Computed values

[a mean-field microkinetic model on r2SCAN+rVV10//rev-vdW-DF2 (worse than guessing on published processes)] thermal ALD of CuAl2 on Al-terminated θ-CuAl2(001) from [CuI]3, then Al(CH3)3, then H2, doses: 10 Pa for 2 s then 100 Pa for 10 s then 100 Pa for 10 s, with 5 s purges (remark: this model missed its lab check; growth from the precursor alone may be false; saturation is unsure, as dense layers rebuild the surface; no growth of CuAl2, with solid C favoured; that may be false, as this functional puts deposition too far uphill; a gap in growth may be false, as a full layer can jam in the model): net growth per cycle of aluminum at a deposition temperature of 200 °C = 0.028 atoms/nm², net growth per cycle of copper at a deposition temperature of 200 °C = 0.062 atoms/nm²
[a mean-field microkinetic model on r2SCAN+rVV10//rev-vdW-DF2 (worse than guessing on published processes)] thermal ALD of Al3Sc on Al/Sc-terminated Al3Sc(111) from Sc(Me-amd)Cp2, then Al(C2H5)3, doses: 10 Pa for 2 s then 100 Pa for 10 s, with 5 s purges, Me-amd: N,N'-dimethylacetamidinate (remark: this model missed its lab check; the model has no sink for the precursor's carbon, so any that stays limits growth; no growth of Al3Sc, with solid C favoured; that may be false, as this functional puts deposition too far uphill): net growth per cycle of aluminum at a deposition temperature of 300 °C = 0.00 atoms/nm², net growth per cycle of scandium at a deposition temperature of 300 °C = 0.00 atoms/nm², net growth per cycle of aluminum at a deposition temperature of 400 °C = 0.00 atoms/nm², net growth per cycle of scandium at a deposition temperature of 400 °C = 0.00 atoms/nm²
[a mean-field microkinetic model on r2SCAN+rVV10//rev-vdW-DF2 (worse than guessing on published processes)] thermal ALD of RuAl on Al-terminated RuAl(100) from Ru(tmm)(CO)3, then AlH3(N(CH3)3), doses: 10 Pa for 2 s then 100 Pa for 10 s, with 5 s purges, tmm: trimethylenemethane (remark: this model missed its lab check; growth from the precursor alone may be false; the model has no sink for the precursor's carbon, so any that stays limits growth; some by-products' volatility is assumed; the cycles deposit an excess of the co-reactant's metal, with solid Al2O3 favoured; the co-reactant alone keeps depositing its own metal): net growth per cycle of aluminum at a deposition temperature of 300 °C = 20 atoms/nm², net growth per cycle of ruthenium at a deposition temperature of 300 °C = 0.0053 atoms/nm²
[a mean-field microkinetic model on rev-vdW-DF2 (worse than guessing on published processes)] thermal ALD of TiAl on Al-terminated γ-TiAl(110) from TiBr4, then Al(C2H5)3, doses: 10 Pa for 2 s then 100 Pa for 10 s, with 5 s purges (remark: this model missed its lab check; saturation is unsure, as dense layers rebuild the surface; growth, off the film's composition, with solid TiC favoured; the amount may depend on the film's assumed reach; the co-reactant alone keeps depositing its own metal): net growth per cycle of aluminum at a deposition temperature of 300 °C = 9.1 atoms/nm², net growth per cycle of titanium at a deposition temperature of 300 °C = 3.1 atoms/nm²
[a mean-field microkinetic model on optB88-vdW//rev-vdW-DF2 (worse than guessing on published processes)] thermal ALD of IrAl on Al/Ir-terminated IrAl(110) from IrH(PF3)4, then AlH(CH3)2, doses: 10 Pa for 2 s then 100 Pa for 10 s, with 5 s purges (remark: this model missed its lab check; growth from the precursor alone may be false; saturation is unsure, as dense layers rebuild the surface; no growth of IrAl, with solid C favoured; that may be false, as this functional puts deposition too far uphill): net growth per cycle of aluminum at a deposition temperature of 100 °C = 0.00 atoms/nm², net growth per cycle of iridium at a deposition temperature of 100 °C = 0.00 atoms/nm², net growth per cycle of aluminum at a deposition temperature of 200 °C = 0.00 atoms/nm², net growth per cycle of iridium at a deposition temperature of 200 °C = 0.00 atoms/nm²
[a mean-field microkinetic model on optB88-vdW//rev-vdW-DF2 (worse than guessing on published processes)] thermal ALD of RhAl on Al/Rh-terminated RhAl(110) using sequential pulses of Rh(acac)(CO)₂, AlCl₃ and H₂, doses: 10 Pa for 2 s then 100 Pa for 10 s then 100 Pa for 10 s, with 5 s purges, acac: acetylacetonate (remark: this model missed its lab check; the model has no sink for the precursor's carbon, so any that stays limits growth; saturation is unsure, as dense layers rebuild the surface; no growth of RhAl, with solid Al2O3 favoured; that may be false, as this functional puts deposition too far uphill): net growth per cycle of aluminum at a deposition temperature of 100 °C = 0.00 atoms/nm², net growth per cycle of rhodium at a deposition temperature of 100 °C = 0.00 atoms/nm², net growth per cycle of aluminum at a deposition temperature of 200 °C = 0.073 atoms/nm², net growth per cycle of rhodium at a deposition temperature of 200 °C = 0.073 atoms/nm²
[a mean-field microkinetic model on RPBE//rev-vdW-DF2 (worse than guessing on published processes)] thermal CoAl ALD (starting surface: Al/Co-terminated CoAl(110), dose order: Co(acac)3, AlI₃, H₂), doses: 10 Pa for 2 s then 100 Pa for 10 s then 100 Pa for 10 s, with 5 s purges, acac: acetylacetonate (remark: this model missed its lab check; the model has no sink for the precursor's carbon, so any that stays limits growth; no growth of CoAl; that may be false, as this functional puts deposition too far uphill): net growth per cycle of aluminum at a deposition temperature of 100 °C = 0.00 atoms/nm², net growth per cycle of cobalt at a deposition temperature of 100 °C = 0.00 atoms/nm², net growth per cycle of aluminum at a deposition temperature of 200 °C = 0.00 atoms/nm², net growth per cycle of cobalt at a deposition temperature of 200 °C = 0.00 atoms/nm², net growth per cycle of aluminum at a deposition temperature of 300 °C = 0.00 atoms/nm², net growth per cycle of cobalt at a deposition temperature of 300 °C = 0.00 atoms/nm²
[a mean-field microkinetic model on optB88-vdW//rev-vdW-DF2 (worse than guessing on published processes)] thermal ALD of NiAl on Al/Ni-terminated NiAl(110) from Ni(tmeda)Cl2, then AlH(CH3)2, doses: 10 Pa for 2 s then 100 Pa for 10 s, with 5 s purges, tmeda: tetramethylethylenediamine (remark: this model missed its lab check; the model has no sink for the precursor's carbon, so any that stays limits growth; saturation is unsure, as dense layers rebuild the surface; self-limited growth, off the film's composition, with solid C favoured): net growth per cycle of aluminum at a deposition temperature of 100 °C = 0.00 atoms/nm², net growth per cycle of nickel at a deposition temperature of 100 °C = 11 atoms/nm²
[a mean-field microkinetic model on rev-vdW-DF2 (worse than guessing on published processes)] thermal ABC-type ALD of Al₃Ta (A = TaF₅, B = AlI₃, C = H₂) on Al-terminated Al₃Ta(110), doses: 10 Pa for 2 s then 100 Pa for 10 s then 100 Pa for 10 s, with 5 s purges (remark: this model missed its lab check; self-limited growth, off the film's composition; the outcome rests on a by-product's vapour pressure, which is very unsure): net growth per cycle of aluminum at a deposition temperature of 400 °C = 0.011 atoms/nm², net growth per cycle of tantalum at a deposition temperature of 400 °C = 1.2 atoms/nm²